BaPbSn2O6 (space group Amm2); PBE; d_max from Pb to its first coordination shell: 2.432 Å